Simulation summary

amorphous SiO2 with 4.1 OH per nm², F atom (in FXe; bonded to Xe) of reacted XeF2 (split into FXe (on O) and F (on Si)), coverage 0.69 per nm² by HSE06 ΔSCF on r2SCAN+rVV10 geometries (remark: not checked against measurements; one small patch, and a learned potential made the glass; the surface is metastable, as it has a lower form; other products may be lower; less sure, as electrons probably drifted into a level that the hole pulls down) → core-level F 1s binding-energy shift (relative to F bonded to Xe in gaseous XeF2) -1.28 eV